r2SCAN meta-GGA predicts that Zr_Al at the (112)[1-10] symmetric tilt grain boundary in θ-CuAl₂ (substituting for Al 1.1 Å from the boundary plane, one solute atom per 0.83 nm²) (remark: not checked against measurements) has a segregation energy from a substitutional site in bulk CuAl2 (negative if bound) of -0.16 eV.